With hybrid DFT (HSE06), we obtain for LuTaS4 (space group C2/c) (+1% uniaxial strain along [001]) a theoretical band gap of 1.2 eV.